{"formula": "Y6Mg6N4Se7Br2F2", "sg": "C2/m", "xc": "r²SCAN", "density [g/cm³]": 4.67, "energy above competing phases [meV/atom]": 54, "cohesive energy [eV/atom]": 4.82}
{"formula": "ZnRuNi6", "sg": "No. 187", "case": "(0001) surface plane", "xc": "r²SCAN", "surface energy [J/m2]": 2.0}
{"formula": "Al2In2Ni3", "sg": "No. 139", "xc": "r²SCAN", "formation energy [eV/atom]": -0.4}
{"formula": "Zn15NiSi16P32", "sg": "No. 3", "xc": "r²SCAN", "volume [Å³/atom]": 19}
{"formula": "In2Si2O7", "sg": "No. 12", "xc": "a search for surface states (r²SCAN)", "calculated part of the gap that surface states fill [eV]": 0.63, "calculated reach of filled surface states into the gap [eV]": 0.28, "calculated reach of empty surface states into the gap [eV]": 0.35}
{"formula": "IrW", "sg": "No. 123", "case": "(101) surface plane", "xc": "r²SCAN", "work function [eV]": 5.3}
{"formula": "UCuO2Cl4", "sg": "No. 2", "xc": "r²SCAN", "shear modulus [GPa]": 11, "Young's modulus [GPa]": 28}
{"formula": "Al7Ga2", "sg": "No. 123", "xc": "r²SCAN", "density [g/cm³]": 3.68, "energy above competing phases [meV/atom]": 24, "cohesive energy [eV/atom]": 3.40, "states at Fermi level [per eV per atom]": 0.36}
{"formula": "ordered HfTa0.5Nb0.5C2", "sg": "No. 166", "case": "(01-18) surface plane", "xc": "r²SCAN", "work function [eV]": 3.4}
{"formula": "HfSc2Au2Ba4O8", "sg": "No. 139", "xc": "r²SCAN", "density [g/cm³]": 7.46, "cohesive energy [eV/atom]": 6.09}
{"formula": "SnRu3", "sg": "No. 63", "xc": "LDA", "bulk modulus [GPa]": 248}
{"formula": "TlFe(CO3)(SeO3)", "sg": "P1", "xc": "r²SCAN+U+rVV10", "net magnetic moment [μB/atom]": 0.0}